Simulation summary

The F-Si pair (F_i–Si_Ga) in hexagonal gallium nitride (charge 0, Cs symmetry, local vibrational mode: the 10th highest of 10 found about its light atoms, in a phonon gap) was studied in DFT (r2SCAN) (remark: further local modes may be missing), where its kinetic energy distribution (KED) fraction for the F atom in the defect equals 0.57, its kinetic energy distribution (KED) fraction for the more strongly contributing of 2 N atoms located 1.83 Å from the defect Si equals 0.07, its kinetic energy distribution (KED) fraction for the more weakly contributing of 2 N atoms located 1.83 Å from the defect Si equals 0.07, its kinetic energy distribution (KED) fraction for the Si atom in the defect equals 0.04 and its angle between the c axis and the displacement of the defect F atom equals 89 deg.